Calculated properties

1. aqueous Si(OH)₂F-OSiH₃ + HF₂⁻ reaction (Si–O cleavage, SiO₂ cluster model), associative attack at 1 molar etchant, with 6 more water molecules included explicitly: LC-ωPBE-D3(BJ)/SMD//B3LYP-D4 (remark: this method missed its lab check) Δ‡G at 25 °C (greatest increase from the reactants or any preceding local minimum) 38.5 kJ/mol, lg(k/s⁻¹) per bond from Eyring theory at 25 °C and c(etchant) = 1 mol/L 6.1
2. H₃PO₄-aided attack of water that breaks the Ge–Ge bond of the Ge cluster model Ge(GeH₃)₂(OH)-GeH₃ in the aqueous phase, reactants plus 3 explicit H2O, etchant conc. 1 M, direct non-adduct route: PBE0-D3(BJ)/SMD//B3LYP-D4 (remark: this method missed its lab check; ωB97M-V's barriers for Ge and SiGe are far above those from measured etch rates) Δ‡G at 25 °C (greatest increase from the reactants or any preceding local minimum) 141.3 kJ/mol, lg(k/s⁻¹) per bond from Eyring theory at 25 °C and c(etchant) = 1 mol/L -12.0
3. Si-Br hydrolysis of Si(SiH₃)₃-Br by H2O (halogen-etched Si cluster model, aqueous), associative route in pure H₂O, 2 explicit waters in addition to the reactants: ωB97M-V/SMD//B3LYP-D4 (remark: this method missed its lab check; rough, as its top isn't a saddle) Δ‡G at 25 °C (greatest increase from the reactants or any preceding local minimum) 25.4 kJ/mol, log10 of the Eyring rate constant per bond (s⁻¹) in pure water at 25 °C 8.3
4. aqueous cleavage of the Si-Si bond of Si(OH)F-Si on an edge of a ten-atom cage cut from silicon and capped with H, as on a (100) face (a cluster model of silicon) by acid hydrolysis with H3O⁺, 3 further explicit waters, etchant at 1 mol/L, a second alternative to the lowest path found, direct path with no adduct: LC-ωPBE-D3(BJ)/SMD//B3LYP-D4 (remark: this method missed its lab check; probably too high, as the hydronium must stay beside the bond) Δ‡G at 25 °C (greatest increase from the reactants or any preceding local minimum) 144.0 kJ/mol
5. Al(OH)₂(H₂O)-NH₂ + H₂O₂ reaction in water (Al–N bond oxidation, cluster model of AlN), stepwise oxidative pathway, 1 M etchant, 3 added explicit waters: ωB97M-V/SMD//B3LYP-D4 (remark: this method missed its lab check; probably too high, as this functional overestimates saddles with a long O-O bond; the metal has fewer neighbors than in many solids, so may react far more easily than its film; the metal may hold too few waters; ωB97M-V's barriers on metals are below measured ones) Δ‡G at 25 °C (greatest increase from the reactants or any preceding local minimum) 150.7 kJ/mol, lg(k/s⁻¹) per bond from Eyring theory at 25 °C and c(etchant) = 1 mol/L -13.6
6. H₂PO₄⁻-assisted hydrolysis of the Si–O bond in Si(OSiH₃)₃-OH (SiO₂ cluster model) in aqueous solution, associative attack at 1 molar etchant, with 3 more water molecules included explicitly: r²SCAN-D4/SMD//B3LYP-D4 (remark: this method missed its lab check) Δ‡G at 25 °C (greatest increase from the reactants or any preceding local minimum) 54.0 kJ/mol, lg(k/s⁻¹) per bond from Eyring theory at 25 °C and c(etchant) = 1 mol/L 3.3
7. HF-assisted aqueous H₂O₂ oxidation of Si-H in the SiH₂(SiH₃)-H model cluster of silicon, nonconcerted oxidation, 3 additional explicit H₂O, 1 M preformed etchant complex: PBE0-D3(BJ)/SMD//B3LYP-D4 (remark: this method missed its lab check) Δ‡G at 25 °C (greatest increase from the reactants or any preceding local minimum) 129.9 kJ/mol, common logarithm of the transition-state theory (TST) rate per bond per second with 1 molar pre-associated etchant at 25 °C -10.0
8. Si-Si bond cleavage in Si(SiH₃)₂F-SiH₃ (a cluster model of silicon) by NH₂O⁻ in aqueous solution, 3 additional explicit water molecules, 1 M etchant, associative pathway, not the lowest path found: r²SCAN-D4/SMD//B3LYP-D4 (remark: this method missed its lab check; rough, as a constrained structure stands in for a saddle) Δ‡G at 25 °C (greatest increase from the reactants or any preceding local minimum) 81.6 kJ/mol
9. water-induced Si–H scission in SiH₂(OH)-H under aqueous conditions, alternative direct route with no adduct rather than the lowest route found, in neat water with 3 additional explicit waters: ωB97M-V/SMD//B3LYP-D4 (remark: this method missed its lab check) Δ‡G at 25 °C (greatest increase from the reactants or any preceding local minimum) 110.8 kJ/mol
10. H₃PO₄-promoted aqueous-phase hydrolysis of the Si-N linkage in the Si(OH)₃-NHSi(CH₃)₃ cluster representing SiCN, associative attack at 1 molar etchant, with 3 more water molecules included explicitly: PBE0-D3(BJ)/SMD//B3LYP-D4 (remark: this method missed its lab check; ωB97M-V's Si-N barriers are far below those from measured etch rates) Δ‡G at 25 °C (greatest increase from the reactants or any preceding local minimum) 43.8 kJ/mol, lg(k/s⁻¹) per bond from Eyring theory at 25 °C and c(etchant) = 1 mol/L 5.1
11. the aqueous cleavage of the Si-N bond of Si(OH)2F-NHSiH3 (a cluster model of silicon nitride) by two HF, 3 further explicit waters, etchant at 1 mol/L, its parts already together, an alternative to the lowest path found, associative path: DLPNO-CCSD(T)/CBS//B3LYP-D4 plus ωB97M-V/SMD solvation (remark: this method missed its lab check; ωB97M-V's Si-N barriers are far below those from measured etch rates) Δ‡G at 25 °C (greatest increase from the reactants or any preceding local minimum) 55.4 kJ/mol
12. HF/H₃PO₄ etching of the Si–O bond of Si(OH)₂–O in the cyclic cluster Si(OH)₂O(SiH₂O)₂ modelling strained SiO₂, in aqueous solution, associative mechanism, 3 additional explicit waters, preformed etchant complex at 1 mol/L: PBE0-D3(BJ)/SMD//B3LYP-D4 (remark: this method missed its lab check) Δ‡G at 25 °C (greatest increase from the reactants or any preceding local minimum) 52.7 kJ/mol, common logarithm of the transition-state theory (TST) rate per bond per second with 1 molar pre-associated etchant at 25 °C 3.6